DFT results

CuNi₃Y₂ (P6₃/mmc), (10-10) surface, 13.2 Å film / PET-OMat-S (machine-learned potential) / surface energy per unit area 1.20 J/m^2
MoN₃Ta₂ (P-62m), (10-11) surface, 9.7 Å film / LDA (remark: doubtful: it includes the strain energy of another functional's geometry) / surface energy per unit area 2.37 J/m^2
Au₂Cu₈Ge (C2/m), (110) surface, 9.6 Å film / LDA (remark: doubtful: it includes the strain energy of another functional's geometry) / surface energy per unit area 1.60 J/m^2
Fe₂MnNi₂Pd (P4mm), (110) surface, 7.4 Å film / HSE06 (remark: doubtful: it includes the strain energy of another functional's geometry) / surface energy per unit area 1.60 J/m^2
AuNSr₂ (R3m), (11-20) surface, 5.7 Å film / r2SCAN / surface energy per unit area 0.80 J/m^2
Cu₅Ni₂Pt (I4/mmm), (100) surface, 3.6 Å film / LDA (remark: doubtful: it includes the strain energy of another functional's geometry) / surface energy per unit area 2.60 J/m^2
Be2SeTe (I-42d), (110) surface, 7.6 Å film / WC (remark: doubtful: it includes the strain energy of another functional's geometry) / surface energy per unit area 0.71 J/m^2
Ba2Sr6Ca (C2/m), (100) surface, 12.5 Å film / PBEsol / surface energy per unit area 0.45 J/m^2
BiKSr (P6₃/mmc), (10-10) surface, 15.3 Å film / r2SCAN+D3(BJ)-ATM+SOC (remark: doubtful: it includes the strain energy of another functional's geometry) / surface energy per unit area 0.89 J/m^2
InScSe₃Zn (Cmcm), (110) surface, 7.5 Å film / HSE06 / surface energy per unit area 0.37 J/m^2
Ag4ZnIn2 (C2/m), (100) surface, 17.4 Å film / PBEsol / surface energy per unit area 0.81 J/m^2
alpha-NaVO3 (C2/c), (001) surface, 11.1 Å film / r2SCAN+D3(BJ) / surface energy per unit area 0.70 J/m^2